| Crystal | Case | Functional | Remark | Result |
|---|---|---|---|---|
| methylated a-SiO2 (SiOCH model) with 2.8 Si-CH3 and 1.4 OH per nm² | (2,4-dimethylpentadienyl)(ethylcyclopentadienyl)ruthenium adsorbed, 1.45 nm² cell | transition-state theory on optB88-vdW//r²SCAN+rVV10 | not checked against measurements; one patch of a glass that a learned potential made; the slab may have a lower form | Arrhenius activation energy of molecular desorption (250 °C) 1.06 eV; log10 of the rate constant of molecular desorption in s⁻¹ (150 °C) 5.5; log10 of the rate constant of molecular desorption in s⁻¹ (250 °C) 8.0; log10 of the rate constant of molecular desorption in s⁻¹ (350 °C) 9.6; log10 of the rate constant of molecular desorption in s⁻¹ (450 °C) 10.7 |
| a-Si3N4 with 4.3 NH2/nm² and 4.3 NH/nm² | (cyclopentadienyl)tris(dimethylamido)hafnium adsorbed on a full inhibitor layer of pivalic acid (bound by tBuCOOH + NH2* → C5H9O2* + NH3; 3.4 per nm²), less one molecule per cell,, 1.16 nm² cell | transition-state theory on optB88-vdW//r²SCAN+rVV10 | not checked against measurements; one patch of a glass that a learned potential made; the slab has a lower form; with estimated vibrations | Arrhenius activation energy of molecular desorption (250 °C) 1.03 eV; log10 of the rate constant of molecular desorption in s⁻¹ (150 °C) 6.8; log10 of the rate constant of molecular desorption in s⁻¹ (250 °C) 9.1; log10 of the rate constant of molecular desorption in s⁻¹ (350 °C) 10.7 |